{"formula": "Co5CuAl6", "sg": "Cmmm", "case": "substitutional Mn on the Co site (site 3 of 3), doped with 10% manganese", "xc": "BEEF-vdW", "electronic density of states near the Fermi level (within about 0.4 eV) [states/eV per atom]": 0.517, "spin polarisation in the vicinity of the Fermi level [%]": 10.80, "largest local spin magnetic moment μ_spin [Bohr magnetons]": 0.315}
{"formula": "PbS2", "case": "(010)-oriented film, about 10 Å thick, with tin in place of the outermost lead", "xc": "HSE06", "calculated E_g^dir [eV]": 0.990}
{"formula": "Cu4Ag2PdIn3Sn2", "sg": "Pm", "xc": "PET-OMAD-S (machine-learned potential)", "highest Gamma-point phonon wavenumber of the calculated cell [cm^-1]": 223.1}
{"formula": "ZrSnS2Te2", "case": "sheet", "xc": "r2SCAN", "unit-cell parameter a [Å]": 3.817, "unit-cell parameter b [Å]": 6.888, "vertical height h between the lowest and highest atoms [Å]": 3.265}